{"formula": "CrMn2PO7", "sg": "Cm, monoclinic", "xc": "PBE+U", "maximum site-projected spin moment [μB]": 4.380}
{"formula": "RbFeTe2", "sg": "C2/c, monoclinic", "case": "fixed KFeTe2 cell", "xc": "MS2", "maximum site-projected spin moment [μB]": 3.093}
{"formula": "Ca2Cr2O5", "sg": "Pbam, orthorhombic", "case": "+2% equibiaxial strain in (001), other strain components zero", "xc": "DFT-HSE06", "remark": "not the ground state", "maximum site-projected spin moment [μB]": 2.844}
{"formula": "Sr2LaCo3O7", "sg": "P2, monoclinic", "xc": "PBE+U", "maximum site-projected spin moment [μB]": 2.540}
{"formula": "TiZr2Se6", "sg": "Immm, orthorhombic", "xc": "DFT-HSE06", "maximum site-projected spin moment [μB]": 0.910}
{"formula": "AgCrSSe", "sg": "R3m, rhombohedral", "case": "+0.5% [0001] uniaxial strain", "xc": "DFT (LDA)", "maximum site-projected spin moment [μB]": 3.178}
{"formula": "ZrNbFe4", "sg": "P-3m1", "xc": "DFT-PBE", "maximum site-projected spin moment [μB]": 1.770}
{"formula": "AgCrO2", "sg": "C2/m, monoclinic", "case": "-3% equibiaxial strain in (100), other strain components zero", "xc": "DFT-PBEsol", "maximum site-projected spin moment [μB]": 2.617, "strain-induced change in total energy [meV atom⁻¹]": 31.74, "average in-plane stress (σ_xx + σ_yy)/2 (tensile > 0) [GPa]": -15.40}
{"formula": "Eu2In2O5", "sg": "Pbam, orthorhombic", "xc": "PBE+U", "maximum site-projected spin moment [μB]": 6.670}
{"formula": "Sr2AuCrO4", "sg": "P4/mmm", "xc": "revPBE", "remark": "not the ground state", "maximum site-projected spin moment [μB]": 2.861}
{"formula": "Cr3Ag2Se6O18", "sg": "P-1, triclinic", "xc": "DFT-r2SCAN", "maximum site-projected spin moment [μB]": 2.870}
{"formula": "CoVF5", "sg": "C2/c, monoclinic", "xc": "PBE+U", "maximum site-projected spin moment [μB]": 2.810}